ZrTi3O8 (P2), -1.6% uniaxial strain along [001] by r²SCAN (remark: doubtful) → hole effective mass mh* harmonically averaged over directions 2.228 mₑ
chalcopyrite SnCdAs2 by LDA → ΔHf -0.09 eV atom⁻¹; vs experiment: formation enthalpy -60.7 kJ/mol
Ti2ZrHf2S10, 2D sheet, uniaxial strain εyy = +1%, y in-plane and ⊥ shortest lattice vector by PBEsol → electron affinity (EA) 5.55 eV
Mo4S6TeSe, 2D sheet, strained +3% along both in-plane axes by PBEsol (remark: doubtful) → ionisation energy 5.89 eV